Computed values

conversion of surface-bound cyclo[C(CHC)CH(O)CHCHCHCH] to cyclo[C(CHC)CH(O)CHCCHCH] by O adatoms, with OH* as co-product, on Ru(10-11) was studied in RPBE//rev-vdW-DF2, where its activation barrier from the separately adsorbed reactants equals 1.55 eV. Within rev-vdW-DF2, conversion of surface-bound cyclo[CH(O)CHCHCHCHCH] to cyclo[CCHCHCH(O)CHCH] by O adatoms, with OH* as co-product, on Mo(110) (remark: this method missed its lab check) is found to have an activation barrier from the separately adsorbed reactants of 1.72 eV.